amorphous Al2O3 surface at a coverage of 7.2 OH per nm², surface Al atom (bonded to 5 O; 1.9 Å below the adsorbate-free surface's top heavy atom) beside intact adsorbed CF2, surface coverage 0.90 nm⁻² by r²SCAN on r²SCAN+rVV10 geometries (remark: one small patch, and a learned potential made the glass; the surface is metastable, as it has a lower form; at best metastable, as a reacted form is lower; a bond of the surface opens) → Bader charge of Al (ground state) 2.50 e, Bader charge of Al (with the core hole, counting its charge) 2.97 e